{"formula": "MgCdSi2Sb3As", "sg": "P1", "xc": "r2SCAN+rVV10", "remark": "doubtful: it includes the strain energy of another functional's geometry", "ΔE_mix vs. I-4 MgCdSi2As4 and I-4 MgCdSi2Sb4 [meV atom⁻¹]": 11.84}
{"formula": "MgCdSi2Sb2As2", "sg": "C2", "xc": "r2SCAN+rVV10", "remark": "doubtful: it includes the strain energy of another functional's geometry", "ΔE_mix vs. I-4 MgCdSi2As4 and I-4 MgCdSi2Sb4 [meV atom⁻¹]": 26.18}